Simulation summary

| crystal | symmetry | system | method | lattice thermal conductivity within one 100 nm grain (a) [W/(m K)] | lattice thermal conductivity within one 100 nm grain (b) [W/(m K)] | lattice thermal conductivity within one 100 nm grain (c) [W/(m K)] |
|---|---|---|---|---|---|---|
| YMoN3 (yttrium molybdenum nitride) | No. 63 | at 600 K | DFT-r2SCAN | 7.2 | 2.6 | 5.5 |
| Sr6Te3SeS2 | No. 12 | at 300 K | r²SCAN+rVV10 | 2.8 | 2.6 | 3.1 |